| crystal | symmetry | functional | result |
|---|---|---|---|
| tetragonal As2Ba4Te | I41/amd | r2SCAN+rVV10 | nearest neighbours (Ba–As) 3.17 Å; nearest neighbours (Ba–Te) 3.47 Å |
| tetragonal Ga5Mn2Zr | I4/mmm | r2SCAN | nearest neighbours (Mn–Ga) 2.58 Å; nearest neighbours (Zr–Ga) 2.80 Å |